compound; symmetry; system; functional; result
SiTiN2; P4/nmm; -; DFT-PBEsol; volume 8.8 Å^3/atom
ordered Ta0.5Nb0.5C; P4/mmm; -; DFT (LDA); B0 347 GPa
Hf4CN3; Pm-3m; lattice fixed to that of Ti4CN3; DFT-PBEsol; calculated bandgap 0.00 eV
Ga2CuCo; Fm-3m; -; DFT-PBEsol; B0 162 GPa